KMg2F5 (P-62m) / r²SCAN / density 2.73 g/cm³ / energy above competing phases 127 meV/atom / cohesive energy 4.63 eV/atom
PbPtSe (P3_121) / GGA-PBEsol / density 11.70 g/cm³ / states at Fermi level 0.39 per eV per atom
VSiB (Cmcm) / r²SCAN / density 5.00 g/cm³ / energy above competing phases 24 meV/atom / cohesive energy 5.78 eV/atom / states at Fermi level 0.20 per eV per atom
Al4Sb2O9 (P-3) / r²SCAN / density 4.32 g/cm³ / energy above competing phases 18 meV/atom / cohesive energy 5.67 eV/atom
PdAu2Al6 (Immm) / r²SCAN / density 6.86 g/cm³ / energy above competing phases 4 meV/atom / cohesive energy 4.15 eV/atom / states at Fermi level 0.31 per eV per atom
Ca2HgGa (Fm-3m) / r²SCAN / density 5.71 g/cm³ / energy above competing phases 26 meV/atom / cohesive energy 2.41 eV/atom / states at Fermi level 0.54 per eV per atom
Cs2Au3TlSb2 (P-3m1) / GGA-PBEsol / density 6.87 g/cm³
KNa2NbO4 (I-42m) / r²SCAN / density 3.15 g/cm³ / energy above competing phases 24 meV/atom / cohesive energy 5.00 eV/atom
TaPt6Sb (P21/m) / r²SCAN / density 18.84 g/cm³ / energy above competing phases 112 meV/atom / cohesive energy 6.00 eV/atom / states at Fermi level 0.48 per eV per atom
LiSnI3 (R-3) / optB86b-vdW / density 4.69 g/cm³
BaO (P6_3/mmc) / r2SCAN+rVV10 / density 5.19 g/cm³ / energy above competing phases 69 meV/atom / cohesive energy 5.30 eV/atom [experiment: BaO (Fm-3m): density 5.992 g/cm³; BaO (rock salt, Fm-3m): cohesive energy 5.095 eV per atom]
AuSiAs (P2_13) / GGA-PBE / density 8.73 g/cm³ / energy above competing phases 92 meV/atom / cohesive energy 3.55 eV/atom / states at Fermi level 0.13 per eV per atom
CsGeF3 (R3m) / r²SCAN / density 4.10 g/cm³ / energy above competing phases 98 meV/atom / cohesive energy 4.06 eV/atom
IrPtB (Fddd) / r²SCAN / density 17.25 g/cm³ / cohesive energy 6.62 eV/atom / states at Fermi level 0.393 per eV per atom
SrMg2N2 (P6_3/mmc) / r2SCAN+rVV10 / density 3.84 g/cm³ / energy above competing phases 11 meV/atom / cohesive energy 3.95 eV/atom
ThHg2 (P6/mmm) / r²SCAN / density 13.97 g/cm³ / energy above competing phases 28 meV/atom / cohesive energy 2.62 eV/atom / states at Fermi level 0.64 per eV per atom
NaAu (P6_3/mmc) / r²SCAN / density 8.60 g/cm³ / energy above competing phases -3 meV/atom / cohesive energy 2.60 eV/atom / states at Fermi level 0.27 per eV per atom
Au2GaAl3 (Pn-3m) / GGA-PBEsol / density 8.31 g/cm³ / states at Fermi level 0.30 per eV per atom
LiAlO2 (I4_1/amd) / r²SCAN / density 3.53 g/cm³ / energy above competing phases 31 meV/atom / cohesive energy 5.65 eV/atom [experiment: density 3.51 g/cm³ (δ)]
Ir2ZnGe (Fm-3m) / r²SCAN / density 15.72 g/cm³ / energy above competing phases 90 meV/atom / cohesive energy 5.08 eV/atom / states at Fermi level 0.30 per eV per atom
WB2O6 (Cm) / r2SCAN+rVV10 / density 4.54 g/cm³ / cohesive energy 6.63 eV/atom
Sm2CF2 (P-3m1) / r²SCAN / density 7.31 g/cm³ / energy above competing phases -69 meV/atom
LuIr (Cmcm), no spin / r2SCAN+rVV10 / density 15.95 g/cm³ / cohesive energy 6.91 eV/atom / states at Fermi level 0.299 per eV per atom
RuP4 (C2/m) / r²SCAN / density 4.67 g/cm³ / energy above competing phases 29 meV/atom / cohesive energy 4.47 eV/atom / states at Fermi level 0.03 per eV per atom [experiment: RuP4 (r (CdP4 type), P21/c): density 4.86 g/cm³ (298 K, X-ray density)]
Tb2W2C3 (C2/m) / r²SCAN / density 11.51 g/cm³ / energy above competing phases -26 meV/atom / states at Fermi level 0.22 per eV per atom
CrO(OH) (R3m) / r2SCAN+rVV10 / density 4.13 g/cm³ / energy above competing phases 19 meV/atom / cohesive energy 4.91 eV/atom [experiment: CrO(OH) (bracewellite, Pnma): density 4.47 g/cm³ (single crystal)]
Na2Zn2AsP (P-6m2) / r2SCAN+rVV10 / density 3.84 g/cm³ / energy above competing phases 13 meV/atom / cohesive energy 2.56 eV/atom
Li2HfI6 (R-3) / r2SCAN+rVV10 / density 5.20 g/cm³ / energy above competing phases -26 meV/atom / cohesive energy 3.27 eV/atom
SiAsCl (Pnnm) / r2SCAN+rVV10 / density 3.18 g/cm³ / energy above competing phases 39 meV/atom / cohesive energy 3.71 eV/atom
Cu3PS4 (Pmn21) / r2SCAN+rVV10 / density 4.29 g/cm³ / energy above competing phases -69 meV/atom / cohesive energy 3.91 eV/atom
Th3AlH (Pm-3m) / r²SCAN / density 10.02 g/cm³ / energy above competing phases 125 meV/atom / cohesive energy 4.95 eV/atom / states at Fermi level 0.70 per eV per atom
MgSn4O2(BO3)2 (P-4) / r²SCAN / density 4.18 g/cm³ / energy above competing phases 171 meV/atom / cohesive energy 5.20 eV/atom